Simulation summary

| formula | symmetry | system | theory | result |
|---|---|---|---|---|
| Al2NP | P3m1 | Ga_Al (3-fold site), substitution level 1/18 | PET-MAD-S 1.6+D3(BJ) (machine-learned potential) | substitution energy E_sub 1.21 eV |
| NaLiAsPN4(100) surface | I-4 | 7.4 Å thick film | revPBE | work function φ 5.59 eV |
| CdZn2O3(100) surface | C2 | 5.1 Å thick film | DFT-PBE | surface energy σ 0.80 J m-2 |
| Cd2SSe | P4/nmm | (100) surface, 6.0 Å film | DFT-PBEsol | work function φ 4.93 eV |